Simulation summary

When a C–Al defect pair (C_N–Al_Si) in β-Si3N4 (ground-state configuration in each charge state) is calculated with DFT-r2SCAN (remark: not checked against measurements), the relaxation volume of the defect with charge +1, electron chemical potential at the VBM is 5.8 Å³ and the relaxation volume for q = +1, E_F at the CBM is 8.1 Å³.
When Mg at an interstitial site (Mg_i) in alpha-quartz GeO2 (in the most stable geometry along its diffusion pathway) is calculated with DFT-r2SCAN (remark: a rival form or path lies close; not checked against measurements), the relaxation volume of the defect with charge +2, electron chemical potential at the VBM is 3.4 Å³ and the relaxation volume for q = +2, E_F at the CBM is 16.8 Å³.